Calculated properties

the reaction cyclo[CH(SiI)CHCHCHCH]* → cyclo[CH(Si)CHCHCHCH]* + I* on Si-terminated TiSi(210) (axes b < c < a) was studied in harmonic transition-state theory on optB88-vdW//rev-vdW-DF2 (remark: the same calculation in rev-vdW-DF2 missed its lab check on barriers), where its log10 of the forward rate constant in s⁻¹ (200 °C) equals 3.4, its log10 of the forward rate constant in s⁻¹ (300 °C) equals 4.8, its log10 of the forward rate constant in s⁻¹ (400 °C) equals 5.9 and its log10 of the backward rate constant in s⁻¹ (300 °C, per site at unit coverages) equals 7.1.